crystal  case  functional  remark  result
amorphous oxide of In and Ga in the atomic ratio 2:1  O atom (bonded to 3 In; 2.59 Å from the defect) at an O vacancy holding two H (charge 0; as two H on metals; the missing O was bonded to 1 In and 2 Ga; nearest metals Ga at 2.0 Å, Ga at 2.1 Å, In at 2.4 Å, In at 2.9 Å and Ga at 3.6 Å)  DFT-r2SCAN  such values missed their lab check; a learned potential made the glass  ¹⁷O C_Q 5.97 MHz; quadrupole asymmetry parameter η 0.25
SiOCN (amorphous, 11 at% H, model formula Si₄₀O₄₀N₁₈C₁₀H₁₄)  reaction Si-C + H2S → Si-SH + H-C of one molecule with one Si-C bond, at one 1.98 Å bond picked for a low transition state and for a low product, with the attacked Si bonded to 2 O, 1 N and 1 C, and the leaving C to 2 H and 2 Si at angles of 97°, 109° and 140° to the bond, in the product  r2SCAN+rVV10  the glass is a bond-switching model  Bader charge on Si at the site of attack 3.09 e; leaving C Bader charge -0.81 e; net Bader charge on the reacting molecule's S -0.64 e; Bader charge q(H) of the transferred atom 0.06 e
hydroxylated monoclinic HfO2(-111), with 2.3 terminal OH and 2.3 bridging OH per nm²  C atom (bonded to 3 H and N; one of 4 alike) of intact adsorbed W(NtBu)2(NMe2)2, coverage 0.57 per nm²  PBEsol ΔSCF on r2SCAN+rVV10 geometries  not checked against measurements; at best metastable, as a reacted form is lower  C 1s core-level shift relative to C bonded to 3 H and N in gas-phase W(NtBu)2(NMe2)2 -1.02 eV
N dangling bond (backed by two Si) near the interface of Si3N4 on GaN(1-100)  3.4 Å into the amorphous Si3N4 from interface 2, total charge 0, reaction: N• + H2 → N-H + H  LC-ωPBE  one path at one site in one model; the released atom ends up bonded, not free; not checked against measurements  IS energy referenced to the separated reactants, neutral dangling bond and gas-phase H₂ 0.47 eV